{"compound": "α-cristobalite SiO2(101) with 4.9 single silanols per nm²", "system": "surface O atom (bonded to Si, and to Hf of the adsorbate; 0.4 Å below the adsorbate-free surface's top heavy atom) beside the adsorbed product of the step O-Hf(OEt)3* + H2O → O-Hf(OH)(OEt)2* + EtOH (earlier: Hf(OEt)4 monomer binds at O-H and loses OEt as EtOH), coverage 0.61 per nm²", "method": "r2SCAN+rVV10", "remark": "the product may have lower forms", "bond length O-Si [Å]": 1.60, "bond length O-Hf (to the adsorbate) [Å]": 1.94}